Simulation summary

| Compound | Case | Theory | Remark | Thermochemical threshold energy at 0 K [eV] |
|---|---|---|---|---|
| the gas-phase dissociative electron attachment e⁻ + CoCp(CO)(CNMe) → Co(CO)(CNMe) + Cp⁻ | CNMe: methyl isocyanide | B2GP-PLYP-D3(BJ)//ωB97X-D3(BJ) | not checked against measurements; spin-contaminated | 1.73 |
| the gas-phase ion-pair formation e⁻ + Sn(NMe2) → Sn⁻ + NMe2⁺ (rearranged) + e⁻ | - | PBE0-D3(BJ)//ωB97X-D3(BJ) | not checked against measurements | 7.09 |
| gas-phase dissociative ionization e⁻ + CoFCl(tmeda) → CoFCl + tmeda⁺ + 2 e⁻ | tmeda: tetramethylethylenediamine | PBE0-D3(BJ)//ωB97X-D3(BJ) | not checked against measurements | 9.03 |
| gas-phase dissociative electron attachment e⁻ + P(OH)(OiPr)2 → P(OH)(OiPr) + OiPr⁻ | - | B2GP-PLYP-D3(BJ)//ωB97X-D3(BJ) | not checked against measurements | 2.26 |